Simulation summary

formula & symmetry & case & theory & average volume per atom [Å^3/atom] \\
\hline
Cu5Ge & R32 & +2.4% biaxial strain in the (0001) plane & PBEsol & 12.2 \\
Ta$_{3}$NbTi$_{2}$C$_{6}$ & P3m1 & - & HSE06 & 10.7 \\
SrLiBi & P6$_{3}$/mmc & - & HSE06 & 29.5 \\
Sr2ZnAlIn2 & P1 & - & LDA & 24.9 \\